According to DFT-r2SCAN, the (011̄5) surface of Pb₂FeOsO₆ [R3] has a specific surface energy of 0.91 J m-2.

According to DFT-r2SCAN, the (102) surface of Fe₅RuBe₄Si₆ [I4/mmm] (ISPIN = 1) has a specific surface energy of 2.26 J m-2.